Simulation summary

Within HSE06 hybrid DFT, Br replacing O in rhombohedral LaNiO3 (1 out of 24) (remark: doubtful: the cells may differ in a second way, such as a distortion that only some of them made, so their differences needn't come from the stated change) is found to have an electronic density of states near the Fermi level (within about 0.4 eV) of 0.050 states/eV per atom and a largest single-site spin moment (m_max) of 1.525 μB. Within HISS, a slab cut parallel to the (110) plane of thorium monoantimonide (ThSb) (around 11 Å in thickness) is found to have an electronic density of states near the Fermi level (within about 0.2 eV) of 0.605 states/eV per atom. The (110) surface of Ti4CoZn3 (P4/mmm) (6.4 Å film) was studied in DFT (PBEsol), where its mean NN distance equals 2.576 Å, its slab thickness between the outermost nuclei equals 4.419 Å and its shortest interatomic distance equals 2.358 Å. Within rVV10, a sheet of AgAuCl4 (C2/c) (2 layers) (remark: doubtful) is found to have a directionally averaged hole effective mass (harmonic mean) of 1.345 m_0. Within r2SCAN+rVV10, Ta replacing Ti in Ca4TiN4 (P-1) (1 out of 4) is found to have a ΔE_sub of 0.83 eV. Within DFT-LDA, Nb2Mo8CuPtAl4 (Cm) is found to have an electronic density of states near the Fermi level (within about 0.4 eV) of 0.602 states/eV per atom. Zr replacing Hf (site 2 of 2) in Hf4SnAsN2 (P-6m2) (1 out of 16) was studied in DFT (PBEsol) (remark: doubtful), where its electronic density of states near the Fermi level (within about 0.4 eV) equals 0.375 states/eV per atom. Mo replacing vanadium in V6WSi (Pm-3) (1 out of 24) was studied in HSE06 hybrid DFT, where its electronic density of states near the Fermi level (within about 0.4 eV) equals 0.570 states/eV per atom. CsMg3CdAs3 (Pmm2) was studied in DFT-LDA, where its calculated largest energy gap near the Fermi level equals 0.996 eV and its calculated E_gap (HOMO-LUMO) equals 0.996 eV. C replacing N in LaZrN2 (R-3m) (1 out of 14) was studied in HSE06 hybrid DFT, where its ΔE_sub equals 2.46 eV. tantalum pentoxide (Ta2O5) (Cmmm) was studied in HSE06 hybrid DFT, where its unit-cell edge length a equals 3.836 Å, its cell parameter along the b axis equals 13.02 Å and its c-axis length equals 3.849 Å. CrSeI (P21/m) was studied in HSE06 hybrid DFT, where its magnetic moment per atom equals 1.00 μB per atom. Within HSE06 hybrid DFT, the (11-20) surface of Ba2PtSi (R3m) (8.6 Å film) is found to have a work function φ of 2.30 eV. Within HSE06+BSE, La2Al2SiGeO10 (C2) (remark: doubtful) is found to have a binding energy of the lowest Q = 0 exciton of 0.963 eV and a RI at 589 nm (incl. excitons) of 1.936. A (11-20)-oriented surface of Bi2Sb2Te3 (R-3m) (4.4 Å thick film) was studied in rSCAN (remark: doubtful: it includes the strain energy of another functional's geometry), where its γ_surf equals 0.26 J m⁻². A (101)-oriented surface of BaGaSbF (P4/nmm) (8.3 Å thick film) was studied in TM, where its ionisation energy equals 3.89 eV.